At the PBEsol level, orthorhombic CaLaPbSn5 (Pmm2) (superlattice with a 3 + 3 repeat) shows a La–neighbour distance averaged over the 12 closest atoms of 3.367 Å.